compound & case & functional & remark & result \\
\hline
monoclinic HfO2 & F substituting for O paired with Ca substituting for Hf (F_O–Ca_Hf), charge 0, spin 1/2, on the O site with 3 Hf at a mean 2.08 Å, about C1 symmetry, nucleus: Hf with 7 O at 2.04 to 2.26 Å, 4.01 Å from the atom with the most spin & PBEsol on HSE06 geometries & this charge is never the stable one; the isotropic part lacks core polarization & isotropic ¹⁷⁷Hf hyperfine coupling a 3.50 MHz; axial ¹⁷⁷Hf hyperfine coupling b (A∥ = a + 2b) 4.13 MHz \\
H:Si(100)-2×1 with both atoms of every dimer singly terminated & reaction Si-H* + PCl3 → Si-PCl2* + HCl (ligand exchange on a hydrogen-ended surface), in-plane supercell area of 1.18 nm² & r2SCAN+rVV10 & not checked against measurements; a lower path may exist & activation barrier (from the adsorbed state) 1.87 eV; transition-state energy (relative to the separated reactants) 1.54 eV; reverse barrier (from the adsorbed products) 1.84 eV; overall barrier (largest rise from any state to a later one, desorption included) 1.87 eV \\